First-principles data

Compound  Space group  Case  Theory  Remark  Result
Ti2Nb5Mo  I4/mmm  -  DFT-PBEsol  -  DOS near EF (about ±0.4 eV) 1.444 states/eV per atom; single-crystal elastic constant C11 203.3 GPa; single-crystal elastic constant C12 178.1 GPa; single-crystal elastic constant C13 132.1 GPa; single-crystal elastic constant C33 220.1 GPa; single-crystal elastic constant C44 -13.74 GPa
CaLa2InO  P2/m  Fe substituting for In, 1 in 6  DFT-HSE06  -  DOS near EF (about ±0.4 eV) 0.395 states/eV per atom; spin polarisation of the electronic states near the Fermi level -3.63 %; total spin moment per cell 2.42 μB; maximum spin magnetic moment on a single atom 3.633 μB
Ga1 Ti2 Zn1  No. 123  -  DFT-HSE06  -  DOS near EF (about ±0.4 eV) 0.607 states/eV per atom
Ba1 Cu2 Ni1  No. 160  neutral Cu_{Ni} defect, 32 atoms per supercell  DFT-PBEsol  -  DOS near EF (about ±0.4 eV) 0.573 states/eV per atom
ScHf5N5  P-1  S substituting for N (site 1 of 3), 1 in 15  DFT-r2SCAN  -  DOS near EF (about ±0.4 eV) 0.320 states/eV per atom
Cu6 In1 Si1  No. 25  neutral v_{In} defect, 32 atoms per supercell  DFT-PBEsol  -  DOS near EF (about ±0.4 eV) 0.318 states/eV per atom
Ag1 Au2 Mg4 Rh1  No. 166  -  DFT-PBEsol  -  DOS near EF (about ±0.4 eV) 0.328 states/eV per atom
SrRhCoO6  P312  neutral Rh interstitial, 27-atom cell  DFT-r2SCAN  doubtful: the average over energy may be far from the value at the Fermi level itself, and can even change the other way  DOS near EF (about ±0.4 eV) 0.470 states/eV per atom; spin polarisation of the electronic states near the Fermi level -33.68 %
Hf2 N5 Nb1 Zr2  No. 107  C_{N} defect (next to 4 Hf and 2 Zr), 1 of 25 replaced  r2SCAN+D3(BJ)  -  DOS near EF (about ±0.4 eV) 0.293 states/eV per atom
C1 Ga1 Hf2  No. 160  Sn_{Ga} defect, 1 of 7 replaced  BEEF-vdW  -  DOS near EF (about ±0.4 eV) 0.336 states/eV per atom
Ge4 Ir1 Rh3 Y2  No. 21  -  rev-vdW-DF2  -  DOS near EF (about ±0.4 eV) 0.451 states/eV per atom
Pd2Pt6In  Imm2  -  vdW-DF-C09  -  DOS near EF (about ±0.4 eV) 1.015 states/eV per atom
Ga4NP2As  P3m1  neutral Ga-on-As antisite, 32-atom cell  vdW-DF3-opt2  -  DOS near EF (about ±0.4 eV) 0.072 states/eV per atom
C4 Nb4 Ti1  No. 87  -  HISS+SOC  -  DOS near EF (about ±0.4 eV) 0.271 states/eV per atom
Co1 Cr2 S1 Se3  No. 1  -  DFT-HSE06  -  DOS near EF (about ±0.4 eV) 0.059 states/eV per atom; maximum spin magnetic moment on a single atom 2.815 μB
Fe3 Ga1 Si2  No. 191  Co_{Fe} defect, Co doping level: 11.1%  DFT-r2SCAN  -  DOS near EF (about ±0.4 eV) 0.482 states/eV per atom; spin polarisation of the electronic states near the Fermi level -42.80 %; total spin moment per cell 12.51 μB; maximum spin magnetic moment on a single atom 1.863 μB
ordered Hf0.5Zr1.5S3  No. 12  C_{S} defect (site 2 of 2), 1 of 18 replaced  r2SCAN+SOC  doubtful: the cells may differ in a second way, such as a distortion that only some of them made, so their differences needn't come from the stated change  DOS near EF (about ±0.4 eV) 0.354 states/eV per atom
potarite (PdHg)  No. 123  Au_{Pd} defect, Au doping level: 25%  DFT-PBEsol  -  DOS near EF (about ±0.4 eV) 0.336 states/eV per atom
C3 Nb5 Ta1  No. 146  neutral Ta_{i} defect, 36 atoms per supercell  HSEsol  doubtful: the average over energy may be far from the value at the Fermi level itself, and can even change the other way  DOS near EF (about ±0.4 eV) 0.304 states/eV per atom
C15 NbCo2  -  Ti_{Co} defect, 1 of 16 replaced  BEEF-vdW  doubtful: the average over energy may be far from the value at the Fermi level itself, and can even change the other way  DOS near EF (about ±0.4 eV) 1.541 states/eV per atom
Ge6 Mo2 Ti1  No. 21  neutral Ti_{Ge} defect (next to 5 Ge, 2 Mo and 3 Ti), 36 atoms per supercell  HSEsol  -  DOS near EF (about ±0.4 eV) 0.279 states/eV per atom
C1 N1 Zr6  No. 163  -  r2SCAN+SOC  -  DOS near EF (about ±0.4 eV) 0.816 states/eV per atom
C2 Si1 Ta1  No. 160  -  DFT-PBEsol  doubtful: the average over energy may be far from the value at the Fermi level itself, and can even change the other way  DOS near EF (about ±0.4 eV) 0.341 states/eV per atom
Ag2 Cu1 Sb1 Se4  No. 121  -  r2SCAN+D4+SOC  -  DOS near EF (about ±0.4 eV) 0.277 states/eV per atom